Calculations on a neutral N atom on C's site in H-covered (110) surface of diamond (1.07 nm² surface cell) with RPBE//r2SCAN+rVV10 (remark: r2SCAN+rVV10 missed its lab check; a carrier lies partly on the slab's underside; its electronic state is in doubt; the deep dopant isn't neutral, so it depends on that reference) yield a segregation energy from the fifth atomic layer to the top atomic layer (negative if favourable) of -0.43 eV, a segregation energy from the fifth to the second atomic layer (negative if favourable) of -0.09 eV, a segregation energy from the fifth to the third atomic layer (negative if favorable) of -0.04 eV, an energy of segregation from the 5th to the 4th atomic layer (negative when favoured) of -0.01 eV and a segregation energy from the fifth atomic layer to the top atomic layer, with that site's H gone to the gas as ½ H2 (negative if favourable) of -2.55 eV.